Bi2MnTi4 (I4/mcm) by DFT (r2SCAN) => occupation n_3d per Ti atom 2.9, titanium 3d band centre (filled states only, Fermi level at zero) -1.79 eV, occupation n_3d per Mn atom 5.8, manganese 3d band centre (filled states only, Fermi level at zero) -2.56 eV, occupation n_6s per Bi atom 1.7, bismuth 6s band centre (filled states only, Fermi level at zero) -11.45 eV
AuNiY2 (Amm2) by DFT (r2SCAN) => free-carrier plasma frequency 4.10 eV, Fermi velocity v_F (rms) 4.92 ×10⁵ m/s, bulk resistivity × electron mean free path 15.4 ×10⁻¹⁶ Ω m², lowest plasma frequency ω_p 3.18 eV, maximum plasma energy ħω_p 4.59 eV, ρ × λ (best axis) 12.5 ×10⁻¹⁶ Ω m²
Mo3Ta2V3 (Immm) by DFT (r2SCAN) => spectral extent of optical hyperbolicity 0.00 eV, mean imaginary part of the interband dielectric function from 800 to 2500 nm 39
Y3Mg3IrCu2 (P-62m) by DFT (r2SCAN) => R at λ = 450 nm 43 %, R at λ = 550 nm 59 %, R at λ = 633 nm 63 %, R at λ = 650 nm 63 %
Sc6Cu2Sn (Immm) by DFT (r2SCAN) => calculated band-gap energy 0.00 eV
ordered Y2Mg0.5Zn0.5Ru (R-3m) by DFT (r2SCAN) => bulk elastic modulus 84 GPa
Co2Ni3 (I4/mmm) by DFT (r2SCAN) => occupation n_3d per Co atom 7.7, cobalt 3d band centre (filled states only, Fermi level at zero) -2.99 eV, occupation n_3d per Ni atom 8.8, nickel 3d band centre (filled states only, Fermi level at zero) -2.38 eV
C7H6OS (P-1) by r²SCAN+rVV10 => V/N 9.8 Å³/atom